We ran HSE06 on r²SCAN geometries on an In atom (neighbours O at 2.07, 2.09, 2.18 and 2.27 Å; H at 1.79 Å; nearest metal Ga at 3.04 Å; 1.79 Å from the defect) at interstitial H (charge -1; as H on metal; nearest metals In at 1.8 Å, In at 2.1 Å, Ga at 2.9 Å, In at 3.0 Å and Ga at 3.4 Å) in amorphous indium gallium zinc oxide with an atomic ratio of In:Ga:Zn = 2:3:1 (remark: such values missed their lab check, which had only other elements; a learned potential made the glass; usually not the lowest form at this charge) and found that its ¹¹⁵In quadrupolar coupling constant C_Q is 368 MHz and its η (EFG) is 0.35. When an In atom (bonded to 6 O at 2.12 to 2.27 Å) in amorphous InGaZnO4 cooled from the melt at 3 K/ps (defect-free, quenched sample 3) is calculated with r²SCAN with semicore states (remark: such values missed their lab check, which had only other elements; a learned potential made the glass), the ¹¹⁵In quadrupolar coupling constant C_Q is 137 MHz.